Simulation summary

tetragonal Ni₃Pt₄Cu (space group P4/mmm); LDA+SOC; magnetization M: 0.27 Bohr magnetons per atom
tetragonal CaInAlSe₄ (space group I4̄); HSE06; cell volume per atom: 29.9 Å^3/atom
triclinic C₂H₁₈CdN₂O₁₂S₂ (space group P1̄), biaxial ε∥ = -0.8%, (001) plane; rVV10; me*: 0.81 m0
rhombohedral Cd₄HgSe₂Te₃ (space group R3m), +3.6% axial strain in the [112̄0] direction; HSE06; unit cell dimension a: 4.513 Å; c-axis lattice parameter: 54.98 Å; density ρ: 5.971 g/cc; average distance from each atom to its closest neighbor: 2.739 Å; min. Cd–1NN distance: 2.666 Å; d_max from Cd to its first coordination shell: 2.847 Å
W2MoSe6 (space group P-6m2), +0.75% biaxial strain in the (0001) plane; rev-vdW-DF2; cell volume per atom: 21.4 Å^3/atom
orthorhombic Ti₅Nb (space group Amm2), under uniaxial strain of -3% in the [001] direction, other dimensions fixed; r2SCAN; average distance from each atom to its closest neighbor: 2.789 Å; min. Nb–1NN distance: 2.781 Å; d_max from Nb to its first coordination shell: 3.559 Å
ZrNi2Zn3 (space group P6/mmm); PET-OMat-S (machine-learned potential); softest optical mode frequency at q = 0 (negative if unstable): 43.58 cm⁻¹
trigonal Fe₂Si (space group P3̄m1), -1.6% axial strain in the [0001] direction; LDA; magnetization M: 0.63 Bohr magnetons per atom
orthorhombic Li₂SiTe₃ (space group Imm2); PET-OMAD-S+D3(BJ) (machine-learned potential) (remark: without LO-TO splitting); top zone-centre optical mode: 405 cm⁻¹
trigonal Ta₃Co₇FeAl (space group P3m1); SevenNet-0 (machine-learned potential); bulk modulus B0: 206 GPa
Mg4TeSeS10 (space group P-1); r2SCAN; computed band gap: 0.00 eV
BaPdCuGa (space group R3m); PBEsol (remark: doubtful); average band velocity magnitude at EF: 4.731 10⁵ m/s
hexagonal RhAl₃ (space group P6₃/mmc); r2SCAN; unit cell dimension a: 4.254 Å; c-axis lattice parameter: 7.739 Å; density ρ: 5.035 g/cc; average distance from each atom to its closest neighbor: 2.501 Å
Nb2CoMo6 (space group C2/m); PBEsol; density of states N(E) averaged over approximately EF ± 0.2 eV: 0.895 states/eV per atom; spin polarization near the Fermi level: 4.93 %; largest single-site spin moment (m_max): 1.251 Bohr magnetons
cubic ordered Mg₀.₅Zn₀.₅Pt₃ (space group Fm3̄m); PBEsol; computed band gap: 0.00 eV
tetragonal Ti₃TaCo₄ (space group P4/mmm); SevenNet-l3i5 (machine-learned potential); softest optical mode frequency at q = 0 (negative if unstable): -25.54 cm⁻¹